Calculated properties

compound & symmetry & system & functional & calculated energy gap [eV] & experiment \\
\hline
TlGaSeTe & P6$_3$mc & 2D sheet, 1 monolayer & DFT-LDA & 0.00 & - \\
TiTaO$_4$ & I-4m2 & - & GGA-PBE & 0.00 & - \\
rocksalt AgCl & - & (001)-oriented surface, film 14.0 angstroms in thickness & r2SCAN meta-GGA & 1.51 & bulk AgCl (rock-salt, Fm-3m): band gap 3.2 eV (300 K, indirect) \\
SrZnPF & P4/nmm & (100)-oriented surface, film 8.1 angstroms in thickness & GGA-PBE & 1.30 & - \\
ordered SnS$_{1.5}$Se$_{0.5}$ & R-3m & - & DFT-LDA & 0.49 & - \\
HgZn3S4 & P3m1 & (11-20) surface, 5.8 Å film & PBE+D3(BJ) & 2.18 & - \\
orthorhombic LaInO$_3$ & Pnma & - & HSE06 hybrid DFT & 4.38 & - \\
SnS$_2$ & - & 2D sheet & HSE06@PBE & 2.40 & - \\
In$_3$Ga$_2$P$_3$As$_2$ & R3m & - & HSEsol & 0.82 & - \\
MgCdSSe & R3m & (11-20) surface, 8.3 Å film & HSE06 hybrid DFT & 3.24 & - \\
ordered MgTe$_{0.5}$Se$_{0.5}$ & P-4m2 & - & GGA-PBE & 1.94 & - \\
SrI2 & Pnma & - & PBE0@PBE & 5.48 & - \\